Computed values

amorphous SiO2 surface with OH at an areal density of 4.1 nm⁻², C atom (in a molecule with no bond to the surface; bonded to 3 H and C; one of 2 alike) of intact adsorbed SiMe3(NEt2), θ = 0.69 nm⁻²
functional: HSE06 ΔSCF on r2SCAN+rVV10 geometries
remark: its lab check passed, but had no case like this; one small patch, and a learned potential made the glass; the surface is metastable, as it has a lower form; at best metastable, as a reacted form is lower
C 1s XPS binding energy referred to the vacuum level of the surface before adsorption and calibrated to a single measured peak: 290.74 eV

bare Ir(111), C atom (bonded to 3 H and Pt; C-Pt 2.03 Å; one of 2 alike) of intact adsorbed Pt(MeCp)Me3, coverage 0.98 per nm²
functional: RPBE ΔSCF on r2SCAN+rVV10 geometries
remark: its lab check passed, but had no case like this; a charge-transfer final state, so the main line may lie higher
BE(C 1s) relative to the Fermi edge with single-line experimental calibration: 284.36 eV

amorphous HfO2 surface with OH at an areal density of 6.7 nm⁻², C atom (bonded to 3 H and C) of intact adsorbed BuOH, θ = 0.84 nm⁻²
functional: HSE06 ΔSCF on r2SCAN+rVV10 geometries
remark: its lab check passed, but had no case like this; one small patch, and a learned potential made the glass
C 1s XPS binding energy referred to the vacuum level of the surface before adsorption and calibrated to a single measured peak: 289.59 eV

adsorbate-free Ru(0001), C atom (in C2H5; bonded to 3 H and C; one of 2 alike) of the adsorbed product of the step ZnEt* → Zn* + Et* (earlier: ZnEt2 dissociates at its bond to Et), θ = 0.99 nm⁻²
functional: r2SCAN ΔSCF on r2SCAN+rVV10 geometries
remark: its lab check passed, but had no case like this; the product may have lower forms
BE(C 1s) relative to the Fermi edge with single-line experimental calibration: 284.65 eV